zinc-blende GaP (space group F-43m), Ti on Ga's site, net spin 1 μB at charge 0 and 2 μB at charge -1
functional: DFT-HSE06
remark: such energies were too low in their lab check
vertical photoluminescence energy for electron capture at charge 0: 0.62 eV
E_opt (vertical), electron photoionization to the conduction band from charge -1: 0.82 eV
E_em^vert (h⁺ capture, initial q = -1): 1.44 eV
vertical hole photoionization energy of the defect in charge state 0: 1.64 eV

lone Cl atom on a substrate-free monolayer of hexagonal BN with one vacant N site, relaxed defect has inequivalent sides, one taken as the top
functional: rev-vdW-DF2 on r²SCAN+rVV10 geometries
remark: r2SCAN+rVV10 missed the one such barrier measured; the atom probably desorbs more easily than it passes; assumes that the spin changes freely; partly strain, at r2SCAN+rVV10's lattice constant
barrier to pass through the sheet from where it lands, from above: 5.40 eV
penetration barrier from the landing site, approaching from below: 5.40 eV

Al3Ru2 (space group I4/mmm), Mn diffusing by the vacancy mechanism, substitutional on the Ru site, paired with V_Ru
functional: optB86b-vdW on r²SCAN geometries
remark: not checked against measurements; an upper bound; activation energies built on it missed their lab check
barrier to migration parallel to the (001) plane: 3.11 eV
upper bound on the barrier to 3D long-range migration, E_m: 5.88 eV
energy of the highest solute–vacancy exchange transition state above the lowest-energy solute–vacancy pair: 2.38 eV

hydroxylated anatase TiO2(001), with 4.7 terminal OH per nm², F atom (bonded to Cl) of intact adsorbed ClF3, coverage 0.78 per nm²
functional: HSE06 ΔSCF on r²SCAN+rVV10 geometries
remark: its lab check passed, but had no case like this; the real surface's full reconstruction is left out; partly dissociated, with a bond stretched by over 18%; less sure, as electrons probably drifted into a level that the hole pulls down
F 1s binding energy (referenced to the vacuum level of the adsorbate-free surface, calibrated to one measured line): 689.47 eV

hydroxylated α-cristobalite SiO2(101) (single silanols, 4.9 OH/nm²), gain peak (mostly the Mo-H stretch of MoH bonded to three Cl and O) in the infrared difference spectrum (after less before, reacting groups only, field normal to the surface, 20 cm-1 line width) of the step O-MoCl4* + SiH4 → O-MoHCl3* + SiH3Cl (earlier: MoCl5 binds at O-H and loses Cl as HCl), 1.6 nm² supercell
functional: r²SCAN+rVV10
remark: such values missed their lab check in r2SCAN+rVV10; noisy force constants; the product may have lower forms
ν̃_harm: 1993 cm-1

elemental rhodium (space group Fm-3m), randomly distributed substitutional Hf on Rh sites, N_defects/N_sites = 12.0/100
functional: DFT-PBEsol
density of states at the Fermi level: 1.1 states/(eV atom)

freestanding (110)-oriented rutile SnO2 (P42/mnm) film 4 cation layers thick, 2×1 in-plane cell, uptake of 4 HF per face per 43 Å²
functional: one-shot HSE06 on r²SCAN+rVV10 orbitals and geometries
remark: this method missed its lab check; some molecules are loosely bound and turn easily; sensitive to the arrangement of H; the k-mesh can miss a band edge
depth of the bulk valence band maximum below the average of the two surface vacuum levels: 9.76 eV

non-crystalline In-Zn oxide of metal composition In:Zn = 1:5, O atom (bonded to 1 In and 3 Zn; 3.13 Å from the defect) at an O vacancy (charge 0; the missing O was bonded to 2 In and 2 Zn; nearest metals In at 1.7 Å, Zn at 1.9 Å, Zn at 2.1 Å, In at 2.9 Å and Zn at 3.2 Å)
functional: HSE06 on r²SCAN geometries
remark: such values missed their lab check; a learned potential made the glass; it may ionize in a larger cell
oxygen-17 quadrupolar coupling C_Q: 1.98 MHz

amorphous In-Ga-Zn-O (In:Ga:Zn = 3:2:1), O atom (bonded to 2 In and 1 Ga at 1.89 to 2.16 Å), melt-quench model no. 8, without defects
functional: HSE06 on r²SCAN geometries
remark: such values missed their lab check; a learned potential made the glass
oxygen-17 quadrupolar coupling C_Q: 4.03 MHz

InAlP2 (P-4m2) with Be on 3.12% of the In sites (3.4×10²⁰ cm⁻³), ordered alloy, periodic array of neutral dopants, at the undoped r2SCAN lattice, no spin-orbit coupling
functional: TASK on r²SCAN geometries
remark: not checked against measurements
energy of the conduction valley at 0.21 of the way from Γ to Z relative to the band edge in the undoped host: 0.109 eV
Δ energy of the conduction valley 0.21 of the way from Γ to Z above the CBM, doped vs. undoped: -0.014 eV
energy of the conduction valley at R relative to the band edge in the undoped host: 0.103 eV
change in the R-point conduction valley energy measured from the band edge due to doping: -0.011 eV

cubic TaN(100) from a bare start, with 5.2 N per nm² substituted, each by 3 F, reaction N(surface) + 3/2 F2(g) → 3 F(surface) + 1/2 N2(g), surface unit cell of 0.77 nm²
functional: RPBE//r²SCAN+rVV10
remark: not checked against measurements; a rebuilt layer, which a real surface needn't reach; r2SCAN+rVV10's magnetism here may be an artefact; the slab may be too thin; the starting surface has a lower form
mean energy change of the reaction on going from zero to this coverage: -10.95 eV

amorphous Ga-Zn oxide (Ga:Zn = 1:1), Zn atom (bonded to 4 O; 3.80 Å from the defect) at an O vacancy (charge 0; the missing O was bonded to 2 Ga and 1 Zn; nearest metals Ga at 1.7 Å, Zn at 1.9 Å, Ga at 2.9 Å, Ga at 3.0 Å and Ga at 3.6 Å)
functional: DFT-r2SCAN
remark: such values missed their lab check; a learned potential made the glass; includes a lasting rearrangement of the glass
C_Q(⁶⁷Zn): 10.9 MHz
EFG asymmetry parameter η: 0.30